Calculated properties

SiO₂(101) (α-cristobalite, 4.9 single silanols/nm²), reaction O-SiH2(NHtBu)* + MeOH → O-SiH2(OMe)* + tBuNH2 (co-reactant's ligand exchange; following O-H* + SiH2(NHtBu)2 → O-SiH2(NHtBu)* + tBuNH2; the grafted Si is bonded to one O of the surface), simulation cell of area 1.63 nm² / RPBE//r²SCAN+rVV10 (remark: r2SCAN+rVV10 missed its lab check on barriers; a higher saddle may lie on the way; the saddle covers only part of the step) / barrier height ΔE‡ referenced to the adsorbed reactant state 0.87 eV / energy of the activated complex with the isolated reactants taken as zero 0.56 eV / overall kinetic barrier (largest E_later − E_earlier over all pairs of states, counting desorption) 0.87 eV